Simulation summary

one Pd atom on a free-standing pristine HfS$_2$ monolayer with the octahedral 1T structure
functional: rev-vdW-DF2 on r2SCAN+rVV10 geometries
remark: the same calculation in r2SCAN+rVV10 missed its lab check; may not be converged
energy of the transition state for crossing the sheet, with the free atom as zero: -0.80 eV

1H-MoS$_2$ monolayer, free-standing, with one top-side S point vacancy and one W atom
functional: HSE06+rVV10 on r2SCAN+rVV10 geometries
remark: the same calculation in r2SCAN+rVV10 missed its lab check
energy of the transition state for crossing the sheet, with the free atom as zero: -2.08 eV
energy change from an adatom on the pristine sheet to the transition state for crossing the sheet: -0.24 eV

one Ta atom on free-standing monolayer 1H-MoS2 with Nb in place of one Mo
functional: HSE06+rVV10 on r2SCAN+rVV10 geometries
remark: the same calculation in r2SCAN+rVV10 missed its lab check
energy of the transition state for crossing the sheet, with the free atom as zero: -3.08 eV
energy change from an adatom on the pristine sheet to the transition state for crossing the sheet: -0.16 eV

one Re atom on free-standing pristine monolayer InSe
functional: rev-vdW-DF2 on r2SCAN+rVV10 geometries
remark: the same calculation in r2SCAN+rVV10 missed its lab check; may not be converged; a second code binds it more weakly
energy of the transition state for crossing the sheet, with the free atom as zero: -0.51 eV

single Mo atom on suspended graphene with a hexavacancy (one C6 ring missing) whose 6 rim atoms are each saturated with one F
functional: rev-vdW-DF2 on r2SCAN+rVV10 geometries
remark: the same calculation in r2SCAN+rVV10 missed its lab check; the highest hop lies on one face, not in the crossing
energy of the transition state for crossing the sheet, with the free atom as zero: -0.09 eV
energy change from an adatom on the pristine sheet to the transition state for crossing the sheet: 0.26 eV

one Hf atom on free-standing pristine monolayer GaS
functional: HSE06+rVV10 on r2SCAN+rVV10 geometries
remark: the same calculation in r2SCAN+rVV10 missed its lab check; may not be converged; the highest hop lies on one face, not in the crossing
energy of the transition state for crossing the sheet, with the free atom as zero: -0.89 eV

one indium atom on an unsupported 1T-phase ZrS$_2$ monolayer with one sulfur vacancy on the upper side
functional: r2SCAN+rVV10
remark: this method missed its lab check; the saddle is unconfirmed
energy of the transition state for crossing the sheet, with the free atom as zero: 1.03 eV
energy of the penetration transition state referenced to bulk In: 3.67 eV
energy change from an adatom on the pristine sheet to the transition state for crossing the sheet: 3.51 eV

isolated F atom on suspended monolayer h-BN with one B monovacancy
functional: HSE06-D3(BJ) on r2SCAN+rVV10 geometries
remark: r2SCAN+rVV10 missed the one such barrier measured; partly strain, at r2SCAN+rVV10's lattice constant
energy at the translocation transition state referenced to the gas-phase atom: -1.92 eV
energy relative to ½ F2 (at the transition state for passing through): -1.16 eV
energy relative to an adatom on the pristine sheet (at the transition state for passing through): -0.83 eV

one Sb atom on a free-standing pristine PtSe$_2$ monolayer with the octahedral 1T structure
functional: rev-vdW-DF2 on r2SCAN+rVV10 geometries
remark: the same calculation in r2SCAN+rVV10 missed its lab check; may not be converged
energy of the transition state for crossing the sheet, with the free atom as zero: 0.65 eV

one F atom + free-standing SV graphene (one C vacancy)
functional: r2SCAN+rVV10
remark: r2SCAN+rVV10 missed the one such barrier measured
energy at the translocation transition state referenced to the gas-phase atom: -1.69 eV
energy relative to ½ F2 (at the transition state for passing through): -0.85 eV

one Ca atom on free-standing monolayer 1H-TaS2 with one S vacancy in the upper face
functional: RPBE on rev-vdW-DF2 geometries
remark: the same calculation in r2SCAN+rVV10 missed its lab check
energy of the transition state for crossing the sheet, with the free atom as zero: 0.65 eV
energy change from an adatom on the pristine sheet to the transition state for crossing the sheet: 4.83 eV

one gallium atom on an unsupported 1T-phase ZrS$_2$ monolayer with one sulfur vacancy on the upper side
functional: RPBE on r2SCAN+rVV10 geometries
remark: the same calculation in r2SCAN+rVV10 missed its lab check
energy of the transition state for crossing the sheet, with the free atom as zero: 0.48 eV
energy change from an adatom on the pristine sheet to the transition state for crossing the sheet: 2.55 eV

one yttrium atom on an unsupported 1T-phase HfSe$_2$ monolayer with one selenium vacancy on the upper side
functional: RPBE on r2SCAN+rVV10 geometries
remark: the same calculation in r2SCAN+rVV10 missed its lab check; may not be converged
energy of the transition state for crossing the sheet, with the free atom as zero: -1.68 eV
energy change from an adatom on the pristine sheet to the transition state for crossing the sheet: 2.06 eV

one Fe adatom on defective free-standing monolayer 1T-PtSe$_2$ (one Pt vacancy)
functional: r2SCAN+rVV10
remark: this method missed its lab check; may not be converged; the atom pulls one of the sheet's from its place
energy of the transition state for crossing the sheet, with the free atom as zero: -3.40 eV
energy of the penetration transition state referenced to bulk Fe: 1.48 eV
energy change from an adatom on the pristine sheet to the transition state for crossing the sheet: -1.23 eV

single Ru atom on S-deficient freestanding monolayer GaS, one S atom removed from the top surface
functional: r2SCAN+rVV10
remark: this method missed its lab check; the highest hop lies on one face, not in the crossing
energy of the transition state for crossing the sheet, with the free atom as zero: -1.59 eV
energy of the penetration transition state referenced to bulk Ru: 5.08 eV
energy change from an adatom on the pristine sheet to the transition state for crossing the sheet: -0.09 eV

lone molybdenum atom on a free-standing one-layer 1H-MoS$_2$ membrane with a small pore of two neighbouring missing S columns
functional: rev-vdW-DF2 on r2SCAN+rVV10 geometries
remark: the same calculation in r2SCAN+rVV10 missed its lab check; a lower path may be missing
energy of the transition state for crossing the sheet, with the free atom as zero: -3.51 eV
energy change from an adatom on the pristine sheet to the transition state for crossing the sheet: -1.80 eV

one Ta adatom on free-standing monolayer h-BN with a four-atom hole (one N and its three neighbours) whose 6 rim atoms each carry one H
functional: r2SCAN+rVV10
remark: this method missed its lab check
energy of the transition state for crossing the sheet, with the free atom as zero: -0.17 eV
energy of the penetration transition state referenced to bulk Ta: 8.13 eV
energy change from an adatom on the pristine sheet to the transition state for crossing the sheet: 0.63 eV

one Br atom on a free-standing trigonal prismatic (1H) WS$_2$ monolayer with one top-plane S atom removed
functional: r2SCAN+rVV10
remark: r2SCAN+rVV10 missed the one such barrier measured; bonds of the sheet break open
energy at the translocation transition state referenced to the gas-phase atom: 6.36 eV
energy relative to ½ Br2 (at the transition state for passing through): 7.52 eV

single Ti atom on freestanding pristine monolayer GaS
functional: rev-vdW-DF2 on r2SCAN+rVV10 geometries
remark: the same calculation in r2SCAN+rVV10 missed its lab check; the highest hop lies on one face, not in the crossing
energy of the transition state for crossing the sheet, with the free atom as zero: -1.42 eV

one Fe atom on a free-standing graphene membrane from which one C atom has been removed
functional: r2SCAN+rVV10
remark: this method missed its lab check; an electronic state is unsure
energy of the transition state for crossing the sheet, with the free atom as zero: -4.09 eV
energy of the penetration transition state referenced to bulk Fe: 0.79 eV
energy change from an adatom on the pristine sheet to the transition state for crossing the sheet: -3.43 eV

single Mo atom on freestanding pristine monolayer 1H-WSe$_2$
functional: rev-vdW-DF2 on r2SCAN+rVV10 geometries
remark: the same calculation in r2SCAN+rVV10 missed its lab check
energy of the transition state for crossing the sheet, with the free atom as zero: -0.54 eV

Ru adatom on freestanding pristine 1H-MoS$_2$ monolayer, biaxially stretched by 6%
functional: RPBE on r2SCAN+rVV10 geometries
remark: the same calculation in r2SCAN+rVV10 missed its lab check; may not be converged
energy of the transition state for crossing the sheet, with the free atom as zero: -1.92 eV

one zinc atom on an unsupported 1T-phase SnS$_2$ monolayer with one sulfur vacancy on the upper side
functional: rev-vdW-DF2 on r2SCAN+rVV10 geometries
remark: the same calculation in r2SCAN+rVV10 missed its lab check; may not be converged
energy of the transition state for crossing the sheet, with the free atom as zero: 0.11 eV
energy change from an adatom on the pristine sheet to the transition state for crossing the sheet: 0.98 eV

Cr single atom on a free-standing 1H-MoS$_2$ monolayer with a single O-for-S substitution in the top S layer
functional: HSE06+rVV10 on r2SCAN+rVV10 geometries
remark: the same calculation in r2SCAN+rVV10 missed its lab check; the path crosses beside the opening
energy of the transition state for crossing the sheet, with the free atom as zero: 2.29 eV
energy change from an adatom on the pristine sheet to the transition state for crossing the sheet: 3.50 eV

one Se atom on free-standing monolayer h-BN with a divacancy
functional: HSE06-D3(BJ) on r2SCAN+rVV10 geometries
remark: r2SCAN+rVV10 missed the one such barrier measured; bonds of the sheet break open; partly strain, at r2SCAN+rVV10's lattice constant
energy at the translocation transition state referenced to the gas-phase atom: -5.81 eV
energy relative to an adatom on the pristine sheet (at the transition state for passing through): -5.33 eV

lone tin atom on a free-standing one-layer 1H-MoS$_2$ membrane with a small pore of two neighbouring missing S columns
functional: rev-vdW-DF2 on r2SCAN+rVV10 geometries
remark: the same calculation in r2SCAN+rVV10 missed its lab check
energy of the transition state for crossing the sheet, with the free atom as zero: -0.94 eV
energy change from an adatom on the pristine sheet to the transition state for crossing the sheet: 0.27 eV

single Pb atom on freestanding pristine monolayer GaSe
functional: rev-vdW-DF2 on r2SCAN+rVV10 geometries
remark: the same calculation in r2SCAN+rVV10 missed its lab check; the top is a crossing of two electronic states
energy of the transition state for crossing the sheet, with the free atom as zero: 0.79 eV

one Ni atom on a free-standing pristine HfSe$_2$ monolayer with the octahedral 1T structure
functional: HSE06+rVV10 on r2SCAN+rVV10 geometries
remark: the same calculation in r2SCAN+rVV10 missed its lab check; may not be converged
energy of the transition state for crossing the sheet, with the free atom as zero: -1.24 eV

Pb single atom on suspended monolayer h-BN containing a four-atom vacancy cluster (B + 3 nearest neighbours)
functional: r2SCAN+rVV10
remark: this method missed its lab check; the path didn't fully converge
energy of the transition state for crossing the sheet, with the free atom as zero: 2.04 eV
energy of the penetration transition state referenced to bulk Pb: 5.14 eV
energy change from an adatom on the pristine sheet to the transition state for crossing the sheet: 2.57 eV

one V atom on free-standing monolayer 1T-HfSe2 with two Se vacancies, one in each face and as close as they can be
functional: HSE06+rVV10 on r2SCAN+rVV10 geometries
remark: the same calculation in r2SCAN+rVV10 missed its lab check; the top is a crossing of two electronic states; the empty opening is metastable
energy of the transition state for crossing the sheet, with the free atom as zero: -2.29 eV
energy change from an adatom on the pristine sheet to the transition state for crossing the sheet: 0.41 eV

single N atom on a pristine freestanding 1H-WS$_2$ monolayer
functional: r2SCAN+rVV10
remark: r2SCAN+rVV10 missed the one such barrier measured; bonds of the sheet break open
energy at the translocation transition state referenced to the gas-phase atom: 0.52 eV
energy relative to ½ N2 (at the transition state for passing through): 5.29 eV

isolated Br atom on suspended monolayer h-BN with one N monovacancy, the relaxed defect's two sides differ, and one is called the upper
functional: rev-vdW-DF2 on r2SCAN+rVV10 geometries
remark: r2SCAN+rVV10 missed the one such barrier measured; partly strain, at r2SCAN+rVV10's lattice constant
energy at the translocation transition state referenced to the gas-phase atom: 2.68 eV
energy relative to ½ Br2 (at the transition state for passing through): 3.92 eV
energy relative to an adatom on the pristine sheet (at the transition state for passing through): 3.27 eV